Within r2SCAN shifted to the HSE06 gap, Na2ErBiS4 (P2/m) (remark: 4f levels left out) is found to have a direct absorption onset at α = 1 μm⁻¹ of 3.06 eV, a calculated onset–gap separation (E_onset − E_gap) of 0.30 eV, a direct absorption onset at α = 10 μm⁻¹ of 3.60 eV, an optical absorption coefficient for vertical transitions at a wavelength of 589 nm of 0.00 per μm and an ideal solar conversion efficiency of a 0.5 micron thick PV cell without phonon-assisted absorption of 3.9 %.